{"compound": "ZnAs (zinc monoarsenide)", "space_group": "P-1, #2", "method": "DFT (r2SCAN)", "interband ε2 (3 eV)": 15, "interband ε2 (5 eV)": 12}
{"compound": "BiAuSe", "space_group": "P3m1", "method": "r2SCAN+rVV10", "interband ε2 (0.5 eV)": 7.6, "interband ε2 (0.75 eV)": 34, "interband ε2 (1 eV)": 61, "interband ε2 (1.25 eV)": 79, "interband ε2 (1.5 eV)": 92, "interband ε2 (2 eV)": 38}
{"compound": "Y5Ni6", "space_group": "Cmmm, #65", "method": "DFT (r2SCAN)", "interband ε2 (3 eV)": 12, "interband ε2 (5 eV)": 5.0}
{"compound": "SrY2Sn9", "space_group": "P4/mmm, #123", "method": "DFT (r2SCAN)", "interband ε2 (0.5 eV)": 87, "interband ε2 (0.75 eV)": 69, "interband ε2 (1 eV)": 67, "interband ε2 (1.25 eV)": 48, "interband ε2 (1.5 eV)": 37, "interband ε2 (2 eV)": 21}
{"compound": "Mg8NiZn2", "space_group": "C2/m, #12", "method": "DFT (r2SCAN)", "interband ε2 (0.5 eV)": 94, "interband ε2 (0.75 eV)": 39, "interband ε2 (1 eV)": 29, "interband ε2 (1.25 eV)": 42, "interband ε2 (1.5 eV)": 46, "interband ε2 (2 eV)": 23}
{"compound": "HfRh4In3", "space_group": "I4/mmm, #139", "method": "DFT (r2SCAN)", "interband ε2 (3 eV)": 14, "interband ε2 (5 eV)": 9.8}
{"compound": "La6Ag5Ga", "space_group": "Immm, #71", "method": "DFT (r2SCAN)", "interband ε2 (3 eV)": 8.2, "interband ε2 (5 eV)": 6.2}
{"compound": "CeOs2", "space_group": "Fd-3m", "method": "DFT (r2SCAN)", "interband ε2 (3 eV)": 23, "interband ε2 (5 eV)": 11}
{"compound": "YAg6Al4", "space_group": "P-6m2, #187", "method": "DFT (r2SCAN)", "interband ε2 (0.5 eV)": 88, "interband ε2 (0.75 eV)": 50, "interband ε2 (1 eV)": 28, "interband ε2 (1.25 eV)": 27, "interband ε2 (1.5 eV)": 22, "interband ε2 (2 eV)": 18}
{"compound": "ScPdGe", "space_group": "P-62m, #189", "method": "DFT (r2SCAN)", "interband ε2 (0.5 eV)": 39, "interband ε2 (0.75 eV)": 23, "interband ε2 (1 eV)": 16, "interband ε2 (1.25 eV)": 15, "interband ε2 (1.5 eV)": 15, "interband ε2 (2 eV)": 17}
{"compound": "La4PNS2", "space_group": "P2/m, #10", "method": "DFT (r2SCAN)", "interband ε2 (3 eV)": 4.5, "interband ε2 (5 eV)": 6.5}
{"compound": "BaPdSnSi2", "space_group": "I4mm", "method": "DFT (r2SCAN)", "interband ε2 (3 eV)": 14, "interband ε2 (5 eV)": 7.2}
{"compound": "YPdGe2", "space_group": "Cmcm, #63", "method": "DFT (r2SCAN)", "interband ε2 (0.5 eV)": 38, "interband ε2 (0.75 eV)": 41, "interband ε2 (1 eV)": 40, "interband ε2 (1.25 eV)": 23, "interband ε2 (1.5 eV)": 17, "interband ε2 (2 eV)": 15}
{"compound": "Ca2ScPt3Ge4", "space_group": "P-4m2, #115", "method": "DFT (r2SCAN)", "interband ε2 (3 eV)": 8.8, "interband ε2 (5 eV)": 7.0}
{"compound": "Ca5Rh19P12", "space_group": "P-62m, #189", "method": "DFT (r2SCAN)", "interband ε2 (0.5 eV)": 62, "interband ε2 (0.75 eV)": 39, "interband ε2 (1 eV)": 26, "interband ε2 (1.25 eV)": 25, "interband ε2 (1.5 eV)": 23, "interband ε2 (2 eV)": 23}
{"compound": "MgNiRh2", "space_group": "I-4m2", "method": "DFT (r2SCAN)", "interband ε2 (3 eV)": 12, "interband ε2 (5 eV)": 4.6}
{"compound": "VNi2Pt2", "space_group": "C2/m, #12", "method": "DFT (r2SCAN)", "interband ε2 (3 eV)": 19, "interband ε2 (5 eV)": 6.3}
{"compound": "MgNiSn", "space_group": "F-43m, #216", "method": "DFT (r2SCAN)", "interband ε2 (3 eV)": 7.2, "interband ε2 (5 eV)": 5.8}
{"compound": "La2ScIn", "space_group": "I4/mmm, #139", "method": "DFT (r2SCAN)", "interband ε2 (3 eV)": 10, "interband ε2 (5 eV)": 5.2}
{"compound": "HfPtCuGa", "space_group": "F-43m, #216", "method": "DFT (r2SCAN)", "interband ε2 (0.5 eV)": 0.05, "interband ε2 (0.75 eV)": 0.06, "interband ε2 (1 eV)": 3.7, "interband ε2 (1.25 eV)": 33, "interband ε2 (1.5 eV)": 40, "interband ε2 (2 eV)": 23}
{"compound": "CoRuGaAl", "space_group": "F-43m, #216", "method": "DFT (r2SCAN)", "interband ε2 (3 eV)": 11, "interband ε2 (5 eV)": 5.9}
{"compound": "Ba2Mg4AuGe3", "space_group": "P-4m2", "method": "DFT (r2SCAN)", "interband ε2 (3 eV)": 17, "interband ε2 (5 eV)": 5.5}
{"compound": "MgRh3B2", "space_group": "P6/mmm, #191", "method": "DFT (r2SCAN)", "interband ε2 (3 eV)": 9.0, "interband ε2 (5 eV)": 7.5}
{"compound": "TiPd2Cu", "space_group": "P4/mmm, #123", "method": "DFT (r2SCAN)", "interband ε2 (0.5 eV)": 24, "interband ε2 (0.75 eV)": 29, "interband ε2 (1 eV)": 22, "interband ε2 (1.25 eV)": 22, "interband ε2 (1.5 eV)": 28, "interband ε2 (2 eV)": 25}